DFT results

PBEsol predicts that (Sc, Mo) co-doped rutile TiO2 with 2 Sc and 1 Mo on Ti sites in 8 formula units (most stable configuration found, fully relaxed cell, orthorhombic Imm2, parent rutile axes with a ≤ b, monodomain, constant strain, T = 0 K) (remark: the same calculation in r2SCAN+rVV10 missed its lab check; the cell is polar, so this may be a frozen ferroelectric's response; undoped rutile TiO2 comes out much too soft) has a permittivity between fields of ±1 MV/cm (along b) of 60.4, a polarization induced by 1 MV/cm (along b, in the stiffer sense) of 5.23 μC/cm², an energy density stored at 1 MV/cm (along b, in the stiffer sense) of 2.54 J/cm³, a polarization induced by 1 MV/cm (along b, in the softer sense) of 5.29 μC/cm² and an energy density stored at 1 MV/cm (along b, in the softer sense) of 2.58 J/cm³.
rev-vdW-DF2 gives Ni(CH2CHCH2)(ad) → Ni(CH2CHCH)(ad) + H(ad) on Al/Ni-terminated NiAl(110) precovered with Al(CH3) at 6.4 × 10¹⁴ cm⁻² (lateral cell area: 0.94 nm²) (remark: this method missed its lab check on clean surfaces' barriers; the layer rearranges into a higher form than its reference, and a lower one may exist) an activation barrier from the adsorbed reactant of 1.15 eV and an energy of the transition state less that on the clean surface, both relative to the gas of 0.17 eV.
HSE06 + Boltzmann transport with a constant relaxation time gives inverse perovskite PbBa3O (r²SCAN geometry) (remark: the same calculation in r2SCAN missed its lab check on Hall coefficients for a constant mean free path; without dispersion, so weakly bound layers or chains may lie too far apart; its Fermi surface is small, so slight doping could change this greatly; it has a gap, or nearly one, in some functional, so may be no metal; the mean Hall coefficient's sign depends on the scattering that is assumed; may not be converged) an ordinary weak-field Hall coefficient at 295 K (negative if electron-like) of 80.8 ×10⁻¹⁰ m³/C.
B2GP-PLYP-D3(BJ)//ωB97X-D3(BJ) predicts that the reaction SO2F(g) + e⁻ → SOF⁻(g) + O(g) (remark: not checked against measurements) has a thermochemical threshold energy at 0 K of 2.27 eV.
LC-ωPBE-D3(BJ)/SMD//B3LYP-D4 with no outer waters predicts that the aqueous equilibrium [AgCl2]⁻ + Cl⁻ ⇌ [AgCl3]²⁻ (remark: the same calculation in ωB97M-V/SMD missed its lab check; the method's mean absolute error on like measurements is 8.8 log units) has a log10 of the binding constant at 25 °C of -0.5.
r2SCAN+rVV10 predicts that a near-interface Ga dangling bond backed by three N, SiO2 on the polar faces of Al0.25Ga0.75N (0.6 Å into the Al0.25Ga0.75N from interface 1, the metal face, (0001), of Al0.25Ga0.75N against SiO2, total charge 0, reaction: Ga• + H2O → Ga-OH + H) (remark: one path at one site in one model; the released atom ends up bonded, not free; may include a change elsewhere in the stack; not checked against measurements) has an energy of the transition state relative to the neutral dangling bond alone and H2O in the gas of -0.14 eV.
LAK on r2SCAN geometries predicts that an In atom (neighbours O at 2.09, 2.10, 2.17 and 2.26 Å; H at 1.77 Å; nearest metal In at 3.24 Å; 1.77 Å from the defect) at an O vacancy holding one H (charge +1; as H on metal; the missing O was bonded to 2 In and 1 Ga; nearest metals In at 1.9 Å, In at 2.1 Å, Ga at 2.6 Å, Ga at 3.1 Å and Ga at 3.3 Å) in amorphous indium-gallium oxide (2:1 In:Ga) (remark: such values missed their lab check, which had only other elements; a learned potential made the glass) has a quadrupole coupling C_Q of ¹¹⁵In of -197 MHz and a field-gradient asymmetry η of 0.52.
binary-encounter-Bethe (BEB) theory on Hartree-Fock orbitals with an ωB97M-V threshold predicts that gaseous SiEt2Cl2 (name: dichlorodiethylsilane) (remark: not checked against measurements) has an electron-impact ionization rate coefficient (Maxwellian electrons, kT = 2 eV) of 2.7e-16 m³/s, an electron-impact ionization rate coefficient (Maxwellian electrons, kT = 3 eV) of 2.8e-15 m³/s, an electron-impact ionization rate coefficient (Maxwellian electrons, kT = 5 eV) of 2.2e-14 m³/s and an electron-impact ionization rate coefficient (Maxwellian electrons, kT = 10 eV) of 1.3e-13 m³/s.